Computed values

Calculations on GeSi₂Sn₂ in R3̄m, no. 166 with GFN1-xTB (tight binding) (remark: without LO-TO splitting) yield a highest-frequency Γ mode without LO–TO splitting of 390 cm^-1.